DFT results

[r2SCAN] La2VCrO6 (P2_1/c): total magnetic moment per atom = 0.1 μB/atom
[MS2] RuCo3Ni2 (Pmmm): total magnetic moment per atom = 1.1 μB/atom